| compound | case | theory | remark | result |
|---|---|---|---|---|
| intermediate complex in the ligand exchange ZnCl2 + AlH(CH3)2 → ZnHCl + Al(CH3)2Cl in the gas phase | spin multiplicity 1, containing both the breaking and the forming bonds | PW6B95-D3(BJ)//ωB97X-D3(BJ) | not checked against measurements | relative enthalpy ΔH at 298 K (isolated reactants taken as zero) -133.9 kJ mol⁻¹ |
| TaCl5 on an initially clean (111) surface of CoSi2, topmost layers Si-Co-Si | not dissociated, surface concentration 0.91E14 cm-2 | r2SCAN+rVV10 | at best metastable, as a reacted form is lower in r2SCAN+rVV10 | total Bader charge summed over the adsorbate atoms, net of nuclear charge -0.77 e; change in work function on adsorption (ΔΦ) 0.25 eV |
| pristine platinum (111) substrate | C atom (in C8H10O2Ru; bonded to 2 H, C and Ru; one of 2 alike) of the adsorbed product of the step Ru(dmbd)(CO)3 → Ru(dmbd)(CO)2* + CO* (dmbd = 2,3-dimethylbutadiene), at a coverage of 0.94/nm² | r2SCAN ΔSCF on r2SCAN+rVV10 geometries | not checked against measurements; the program warned about the relaxation's electronic state; the product may have lower forms | core-level C 1s binding-energy shift (relative to C bonded to 2 H, C and Ru in gaseous Ru(dmbd)(CO)3, after adding the adsorbate-free surface's work function) -0.73 eV; initial-state part of the C 1s shift (relative to C bonded to 2 H, C and Ru in gaseous Ru(dmbd)(CO)3, after adding the adsorbate-free surface's work function) 1.44 eV; final-state (screening) part of the C 1s shift (relative to C bonded to 2 H, C and Ru in gaseous Ru(dmbd)(CO)3, after adding the adsorbate-free surface's work function) -2.17 eV |
| amorphous SiO2 slab bearing 4.1 OH per square nanometer of surface | band of the antisymmetric deformation of CH3 bonded to O (4 modes per cell) at the reacting site after the step O-H* + Si(nPr)(OMe)3 → O-Si(nPr)(OMe)2* + MeOH, computational cell 1.5 nm² in area | rev-vdW-DF2 | not checked against measurements; one small patch, and a learned potential made the glass; the product may have lower forms | integrated IR absorption intensity per cell, polarised along the surface normal 4.5 km/mol |